| Compound | Symmetry | Case | Theory | Energy gap at the r²SCAN+U level with its own on-site U and no intersite V [eV] |
|---|---|---|---|---|
| NbTe2I2 | P-1, #2 | element: Nb | r2SCAN+U (U by linear response) | 0.99 |
| FeSi16C15 | Cm, #8 | element: Fe | r2SCAN+U | 2.30 |